Simulation summary

Calculations on Cl at the Σ13 (431)[-111] symmetric tilt grain boundary in bcc Mo (0.99 solute atoms per nm²) with RPBE (remark: the same calculation in r2SCAN missed its lab check) yield a segregation energy from its most stable site in bulk Mo (negative if bound) (most stable site) of -1.40 eV.